Computed values

gahnite (zinc aluminate) by DFT-LDA (remark: doubtful: it includes the strain energy of another functional's geometry) => formation enthalpy -3.0 eV per atom [observed: formation enthalpy = -2071 kJ/mol (298 K)]